DFT results

With PBEsol, we obtain for HfSe (I41md) a computed band gap of 0.00 eV.
Calculations on the (110) surface of TaCu2Zn3 (P4/mmm) (4.0 Å film) with HSE06 yield a computed band gap of 0.00 eV.
Calculations on MoOBr4 (P1) with HSE06 yield a computed band gap of 1.17 eV.
Calculations on CoNi3Au2Cu2N2 (Fmmm) with HSE06 (remark: doubtful) yield a computed band gap of 0.00 eV.